Simulation summary

MACE-MPA-0 (machine-learned potential) gives AlCdZr₂Ni₄In₂ (Amm2) (remark: doubtful: the cell and its end members may not have kept one structure) a mixing enthalpy with respect to Cmmm CdZrNi₂In and Cmmm AlZrNi₂In of 4.894 meV atom⁻¹.